First-principles data

According to transition-state theory on r2SCAN+rVV10, the reaction Ru(EtCp)2 → Ru(EtCp)* + EtCp* (Ru(EtCp)2 = bis(ethylcyclopentadienyl)ruthenium) at a full inhibitor layer of acetic acid (bound by AcOH → C2H3O2* + ½ H2; 7.4 per nm²), less one molecule per cell, on W(110) (clean surface) (1.48 nm² supercell, gas pressure 10 Pa) (remark: not checked against measurements; from a constrained structure, not a true saddle; the inhibitors move aside, over an unknown barrier; with estimated vibrations) has a log10 of the prefactor of the reaction from the adsorbed state in s⁻¹ at 250 °C of 12.6 and a decadic logarithm of the rate coefficient in s⁻¹ for reaction out of the adsorbed state at 250 °C of -77.2.
According to transition-state theory on r2SCAN+rVV10, the reaction N-H* + HfCl4 → N-HfCl3* + HCl at a full inhibitor layer of methanesulfonic acid (bound by MeSO3H + NH2* → CH3SO3* + NH3; 3.4 per nm²) on amorphous Si3N4 film surface with NH2 and NH site densities of 4.3 and 4.3 nm⁻², respectively (1.16 nm² supercell, gas pressure 10 Pa) (remark: not checked against measurements; its edge-sharing tetrahedra may be unusually reactive; one patch of a glass that a learned potential made; the slab has a lower form; with estimated vibrations) has a log10 of the prefactor of the reaction from the adsorbed state in s⁻¹ at 250 °C of 13.1 and a decadic logarithm of the rate coefficient in s⁻¹ for reaction out of the adsorbed state at 250 °C of -8.1.
According to transition-state theory on r2SCAN+rVV10, the reaction Ru(PhEt)(Et-chd) → Ru(PhEt)* + Et-chd* (Ru(PhEt)(Et-chd) = (1-ethyl-1,4-cyclohexadiene)(ethylbenzene)ruthenium) at a full inhibitor layer of butanal (bound by butanal → C4H7O* + ½ H2; 3.8 per nm²) on Ru(0001) (clean surface) (1.57 nm² supercell, gas pressure 10 Pa) (remark: not checked against measurements; a surface atom is drawn up, over an unknown barrier; from a constrained structure, not a true saddle; its electronic state is in doubt; the inhibitors move aside, over an unknown barrier; with estimated vibrations) has a log10 of the prefactor of the reaction from the adsorbed state in s⁻¹ at 250 °C of 15.0 and a decadic logarithm of the rate coefficient in s⁻¹ for reaction out of the adsorbed state at 250 °C of -36.9.
At the transition-state theory on r2SCAN+rVV10 level, the reaction O-H* + Hf(MeCp)2Me(OMe) → O-Hf(MeCp)2(OMe)* + CH4 (Hf(MeCp)2Me(OMe) = methoxo(methyl)bis(methylcyclopentadienyl)hafnium) at a full inhibitor layer of (dimethylamino)trimethylsilane (bound by SiMe3(NMe2) + H* → SiC3H9* + C2H7N; 2.8 per nm²) on amorphous SiO2 film surface with an areal OH density of 4.1/nm² (1.45 nm² supercell, gas pressure 10 Pa) (remark: not checked against measurements; a structure isn't fully relaxed; from a constrained structure, not a true saddle; one patch of a glass that a learned potential made; the slab has a lower form; with estimated vibrations) shows a log10 of the prefactor of the reaction from the adsorbed state in s⁻¹ at 250 °C of 11.2 and a decadic logarithm of the rate coefficient in s⁻¹ for reaction out of the adsorbed state at 250 °C of -21.6.